DFT (r2SCAN) gives TmMgGa(11-21) surface (#189) (outermost layer 2 Ga, subsurface 2 Tm and, on the other side, outermost layer MgGa, subsurface Tm) a surface energy γ̄ (mean of top and bottom surfaces) of 1.24 J/m2 and an average tensile surface stress (τ_11 + τ_22)/2 of 0.6 N/m.

DFT (r2SCAN) predicts that Cu5Cr2O10(100) surface (#2) (outermost layer Cu, subsurface O) has a work function φ of 5.55 eV.

r²SCAN with HSE06 band edges predicts that Mg_{Sc} in ScVO2(SeO3)2 (#14) (under the most favorable growth conditions for the defect) (remark: further charges may be stable) has an E_form (E_F at midgap) of 0.78 eV.

hybrid DFT (HSE06) predicts that ordered Mg0.75Hg0.25Se(100) surface (#215) (outermost layer Mg (out of MgHg), subsurface 2 Se, from the bulk band edges) has an electron affinity (EA) of 3.82 eV.

hybrid DFT (HSE06) predicts that migration of the carbon interstitial in zircon-type ZrSiO4 (+4 charge state) has a migration energy along [0 0 1] of 2.08 eV.

hybrid DFT (HSE06) gives migration of the silicon interstitial in bixbyite In2O3 (+4 charge state) (remark: this method missed its lab check) a three-dimensional diffusion barrier of 2.54 eV.

DFT (r2SCAN) predicts that the (0001) surface of Co3In2S2 (R-3m) (ending in half a plane of In over S) has a Δz of surface In (positive away from the slab center) of 0.04 angstrom.

hybrid DFT (HSE06) gives Al on Si's site next to Al on Si's site in 3C-SiC (F-43m) an association energy for Fermi energy at mid-gap (> 0 is attractive) of -0.47 eV and an association energy for Fermi energy at the conduction band edge (> 0 is attractive) of -0.47 eV.

DFT (r2SCAN) gives Au2P3(010) surface (#12) (outermost layer a half-occupied layer of P, subsurface Au) a Δz of surface P (positive away from the slab center) of -0.64 angstrom.

r²SCAN+rVV10 predicts that CaZn2Sb2(10-11) surface (#164) (outermost layer Zn, subsurface Sb, from the bulk band edges) has an electron affinity (EA) of 3.69 eV.

DFT (r2SCAN) gives ScMn4Al8(110) surface (#139) (outermost layer a half-occupied layer of Mn, subsurface 2 Al) a tensile surface stress τ averaged over in-plane directions of 1.2 N/m.

hybrid DFT (HSE06) predicts that a (110) slab of Sr-hardystonite (Sr2ZnSi2O7) (outermost layer SiO, subsurface 2 O, from the bulk band edges) has an electron affinity (EA) of 1.70 eV.

DFT (r2SCAN) gives F on O's site next to Ti on Zr's site in monoclinic ZrO2 (P21/c) an association energy for F_{O}⁺ + Ti_{Zr}⁰ -> (F_{O}-Ti_{Zr})⁺ (> 0 is attractive) of 0.11 eV and an association energy for F_{O}⁺ + Ti_{Zr}⁻ -> (F_{O}-Ti_{Zr})⁰ (> 0 is attractive) of 0.43 eV.

r²SCAN+rVV10 with HSE06 band edges gives N_{Te} in sulvanite-type Cu3TaTe4 (under the most favorable growth conditions for the defect) an E_form (E_F at midgap) of 2.09 eV.

r²SCAN+rVV10 with HSE06 band edges predicts that v_{Al} in Al2TeSe2 (#109) has a number of unpaired electrons in the +1 charge state of 0.00, a number of unpaired electrons in the 0 charge state of 1, a number of unpaired electrons in the -1 charge state of 0.00 and a number of unpaired electrons in the -3 charge state of 0.00.

r²SCAN with HSE06 band edges gives O_{i} in corundum-type Mg4Ta2O9 (under the most favorable growth conditions for the defect) (remark: further charges may be stable) a formation energy in the +3 charge state with the Fermi level at the valence band maximum of 1.51 eV, a formation energy in the +2 charge state with the Fermi level at the valence band maximum of 1.33 eV, a formation energy in the +1 charge state with the Fermi level at the valence band maximum of 1.82 eV, a formation energy in the 0 charge state with the Fermi level at the valence band maximum of 2.89 eV and a formation energy in the -2 charge state with the Fermi level at the valence band maximum of 9.07 eV.